compound & functional & result \\
\hline
HF$_2$Si–OSiF$_3$ & OrbMol (a learned potential, on PBE0 structures) & Si-O bond energy 6.415 eV; reaction energy with a CF radical -0.905 eV \\
H$_2$(HO)Si–OSiF$_3$ & OrbMol (a learned potential, on PBE0 structures) & Si-O bond energy 6.212 eV; reaction energy with an F atom -0.385 eV \\